Calculated properties

[r²SCAN] MgY3N (Pmmm, No. 47): lowest zone-centre optic mode frequency (negative when imaginary) = 99.12 cm-1
[PET-MAD-S 1.6 (machine-learned potential)] NaHf2N3 (P-3m1, No. 164), +0.5% isotropic strain within the (0001) plane: lowest zone-centre optic mode frequency (negative when imaginary) = 68.24 cm-1
[GGA-PBEsol] BaMg2As2 (I4/mmm, No. 139): lowest zone-centre optic mode frequency (negative when imaginary) = 57.24 cm-1, lattice thermal conductivity (κxx + κyy + κzz)/3 at room temperature = 3.016 W/(m·K), lattice contribution to the thermal conductivity normal to the c axis at room temperature = 3.682 W/(m·K), phonon thermal conductivity along the c-axis at room temperature = 1.686 W/(m·K), mean κ_lat of the monoisotopic crystal at room temperature = 3.171 W/(m·K)
[PET-OMAD-S (machine-learned potential)] InGa4As4Sb (R3m, No. 160): lowest zone-centre optic mode frequency (negative when imaginary) = 28.97 cm-1